1. defect chalcopyrite CdIn$_2$Se$_4$: PET-OMAD-S (machine-learned potential) volume 28.2 Å³ per atom
2. wurtzite ZnS in P6$_3$mc, +0.8% biaxial strain in the (0001) plane: PET-OMat-S (machine-learned potential) mean lattice thermal conductivity at 300 K 28.73 W/(m K), lattice thermal conductivity across the c axis at 300 K 28.30 W/(m K), lattice thermal conductivity along the c axis at 300 K 29.61 W/(m K), mean lattice thermal conductivity at 300 K with a single isotope of each element 30.94 W/(m K) [observed: unstrained ZnS (F-43m): thermal conductivity 27 W/(m K) (m-ZnS grade); unstrained ZnS (wurtzite, P63mc): thermal conductivity 27 W/(m K) (in the basal plane); unstrained ZnS (zincblende, F-43m): thermal conductivity 0.264 W/(cm K) (273 K)]
3. ordered Sc$_{0.5}$Ga$_{0.5}$N in P3m1, +1.5% biaxial strain in the (0001) plane: DFT-PBEsol elastic constant C33 153.5 GPa, elastic constant C44 63.80 GPa, energy relative to the unstrained cell 3.827 meV/atom, mean in-plane stress, positive in tension 3.142 GPa, Poisson's ratio (Hill average) 0.327, longitudinal speed of sound in a polycrystal 6.905 km/s
4. Hf2TiC3 in Immm, on the lattice of Nb2TiC3: DFT-r2SCAN density of states within about 0.2 eV of the Fermi level 0.121 states/eV per atom
5. TaAu in Pm-3m: PW91 calculated band gap 0.00 eV
6. B$_3$N$_2$P in I-4m2, +2% biaxial strain in the (100) plane, other dimensions held: GFN1-xTB (tight binding) energy relative to the unstrained cell 13.53 meV/atom, mean in-plane stress, positive in tension 13.31 GPa
7. ordered Hg$_{0.5}$Zn$_{0.5}$S$_{0.5}$Se$_{0.5}$ in R3m: DFT-PBE volume 25.1 Å³ per atom
8. ordered In$_{0.5}$Ga$_{0.5}$P$_{0.5}$Sb$_{0.5}$ in P4mm, on the lattice of InGaAsSb: optB88-vdW density of states within about 0.2 eV of the Fermi level 0.416 states/eV per atom, mean Fermi velocity 7.084 10⁵ m/s
9. TiTaRu$_2$ in P-6m2: DFT-r2SCAN energy of formation -0.14 eV per atom
10. TiMoC in R3m: WC (remark: doubtful: it includes the strain energy of another functional's geometry) energy of formation -0.46 eV per atom
11. Li$_2$AgIn in F-43m: DFT-r2SCAN calculated band gap 0.00 eV
12. TaMo$_3$ in Cmmm: DFT-PBEsol transverse speed of sound in a polycrystal 3.054 km/s, elastic Debye temperature 404.9 K
13. cubic diamond (C), -1% biaxial strain in the (001) plane: DFT-PBE mean electron mass 0.41 electron masses [observed: unstrained C (diamond, Fd-3m): electron mass 0.386 m_e (single crystal, conductivity, time-resolved cyclotron resonance)]
14. pyrite FeS$_2$ in Pa-3: DFT-PBEsol (remark: doubtful: the gap is so narrow that the bands may be inverted) mean electron mass 0.34 electron masses
15. TaWC in P3m1: DFT-r2SCAN energy of formation -0.40 eV per atom
16. ordered Ga$_{0.5}$In$_{0.5}$N in I-42d: PET-OMAD-S (machine-learned potential) (remark: without LO-TO splitting) top optical phonon 625 cm⁻¹